DFT results

Cu3 Sn5 Sr2 (021) (Ibam); r2SCAN; work function: 3.82 eV
ordered Ta₀.₅Nb₀.₅Tc (210) (Fm-3m); r2SCAN; work function: 4.04 eV